Computed values

crystal & space group & system & theory & result \\
\hline
GaAlS3 & Cc & +1.5% uniaxial strain along [001], other dimensions held & r²SCAN & average distance from each atom to its closest neighbor 2.235 angstrom; shortest S nearest-neighbour distance 2.186 angstrom; largest S–ligand distance in the first coordination shell 2.339 angstrom \\
hexagonal Hf$_{2}$SiC & P6$_{3}$/mmc & on the lattice of Hf2SiN & r²SCAN & average distance from each atom to its closest neighbor 2.373 angstrom; avg. NN distance at the C site (6 neighbors) 2.245 angstrom \\
tetragonal Al$_{2}$InNP$_{2}$ & I$\bar{4}$m2 & +0.75% shear strain between [100] and [001] & r²SCAN & average distance from each atom to its closest neighbor 2.204 angstrom; shortest In nearest-neighbour distance 2.477 angstrom; largest In–ligand distance in the first coordination shell 2.481 angstrom \\
cubic InPdPtSc & F$\bar{4}$3m & -3.6% biaxial strain in the (111) plane, other dimensions held & r²SCAN & average distance from each atom to its closest neighbor 2.737 angstrom; shortest Pd nearest-neighbour distance 2.735 angstrom; largest Pd–ligand distance in the first coordination shell 2.844 angstrom \\
orthorhombic Al$_{6}$As$_{5}$Sb & Pmm2 & on the lattice of Ga6As5Sb & r²SCAN & average distance from each atom to its closest neighbor 2.468 angstrom; avg. NN distance at the Al site (4 neighbors) 2.489 angstrom \\
monoclinic Al$_{2}$Ga$_{3}$As$_{3}$P$_{2}$ & Cm & +0.75% shear strain between [001] and [010] & HSE06 & average distance from each atom to its closest neighbor 2.396 angstrom; shortest Ga nearest-neighbour distance 2.370 angstrom; largest Ga–ligand distance in the first coordination shell 2.461 angstrom \\
SnI2 & P3m1 & on the lattice of PbI2 & r2SCAN+rVV10 & average distance from each atom to its closest neighbor 3.203 angstrom; avg. NN distance at the Sn site (6 neighbors) 3.203 angstrom \\
monoclinic Pb$_{2}$RbCsSTe$_{2}$ & Cm & +5.4% shear strain between [001] and [010] & r²SCAN & average distance from each atom to its closest neighbor 3.059 angstrom; shortest S nearest-neighbour distance 2.714 angstrom; largest S–ligand distance in the first coordination shell 2.716 angstrom \\
tetragonal Mg$_{2}$BaSb$_{2}$ & I4/mmm & on the lattice of BaMg2Bi2 & r²SCAN & average distance from each atom to its closest neighbor 3.097 angstrom; avg. NN distance at the Sb site (4 neighbors) 2.905 angstrom \\
orthorhombic silicon disulfide & - & +3% uniaxial strain along [100], other dimensions held & HSE06+D3 & average distance from each atom to its closest neighbor 2.126 angstrom; shortest Si nearest-neighbour distance 2.126 angstrom; largest Si–ligand distance in the first coordination shell 2.126 angstrom \\
AlB2N3 & P63mc & -1.5% biaxial strain in the (0001) plane, other dimensions held & r²SCAN & average distance from each atom to its closest neighbor 1.590 angstrom; shortest B nearest-neighbour distance 1.518 angstrom; largest B–ligand distance in the first coordination shell 1.653 angstrom \\
cubic CoCaLiH$_{6}$ & F$\bar{4}$3m & +2% biaxial strain in the (110) plane, other dimensions held & r²SCAN & average distance from each atom to its closest neighbor 1.718 angstrom; shortest Ca nearest-neighbour distance 2.396 angstrom; largest Ca–ligand distance in the first coordination shell 2.440 angstrom \\